Calculated properties

When a Ge atom occupying a Si lattice site in Sc3SiC (Pm-3m) (1 of 7 replaced) is calculated with GGA-PBEsol, the ΔE_sub is -0.3 eV.
When an Ag atom occupying a Zn lattice site (5-fold site) in BaPtZn3 (I4mm) (1 of 15 replaced) is calculated with GGA-PBEsol, the ΔE_sub is 0.1 eV.
We ran SevenNet-l3i5 (machine-learned potential) on P substituting for B in AlB2-type TaB2 (P6/mmm) (1 in 16) and found that its ΔE_sub is 1.9 eV.
We ran r²SCAN on a Zn atom occupying an Al lattice site in Ba3AlO5 (I4/mcm) (1 of 8 replaced) and found that its ΔE_sub is 6.3 eV.
When an As atom occupying a Te lattice site in Cs2PdSeTe (Cm) (1 of 7 replaced) is calculated with HSE06, the ΔE_sub is 1.5 eV.
When a Hf atom occupying a Zr lattice site (5-fold site) in Zr4N3 (P-1) (1 of 16 replaced) is calculated with HSE06 (remark: doubtful: it includes the strain energy of another functional's geometry), the ΔE_sub is 0.1 eV.
When an Ag atom occupying an Au lattice site in AuNiSb (F-43m) (1 of 8 replaced) is calculated with rev-vdW-DF2 (remark: doubtful: it includes the strain energy of another functional's geometry), the ΔE_sub is 0.1 eV.
We ran r²SCAN on a Mg atom occupying an Ag lattice site in Au5Ag (P4/mmm) (1 of 4 replaced) and found that its ΔE_sub is -1.2 eV.
When a Li atom occupying a Si lattice site (site 2 of 2) in moganite (SiO2) (1 of 18 replaced) is calculated with GGA-PBEsol, the ΔE_sub is 10.8 eV.
We ran GGA-PBEsol on a Br atom occupying a S lattice site (site 5 of 5) in Pb2Sn2HgS5 (Cm) (1 of 15 replaced) (remark: doubtful) and found that its ΔE_sub is 0.0 eV.
When a S atom occupying a C lattice site (site 2 of 5) in SiC (P3m1) (1 of 20 replaced) is calculated with LDA (remark: doubtful: it includes the strain energy of another functional's geometry), the ΔE_sub is 2.1 eV.
When an Au atom occupying a Cu lattice site in Heusler CeCu2In (1 of 16 replaced) is calculated with GGA-PBEsol, the ΔE_sub is -0.6 eV.